Task: estimate the PBEsol result for a (0001) film of TaSi2 (about 9 Å thick, with Hf for the outermost Ta).
Answer: near-Fermi-level density of states (DOS, window half-width ≈ 0.2 eV) 0.599 states/eV per atom

Q: What does r²SCAN give for a Na substitutional on K (Na_K) in γ-nitrate of potash (on 1 of 7 sublattice sites)?
A: The unit cell dimension a is 5.391 Å, the lattice constant c is 8.622 Å, the mean distance between the dopant and its 9 nearest neighbours is 2.674 Å and the ΔV_atom/V_atom is -3.021 %.

Task: estimate the PBE result for a (001)-oriented surface of alpha-cristobalite silicon(IV) oxide (7.1 Å slab).
Answer: EA 4.5 eV
In the lab, SiO2 (amorphous) shows an electron affinity of 0.9 eV (298 K).

Task: estimate the PBE result for a (11-20)-oriented surface of NbCrC2 [P-6m2] (4.4 Å slab) (remark: doubtful).
Answer: surface formation energy 2.7 J m-2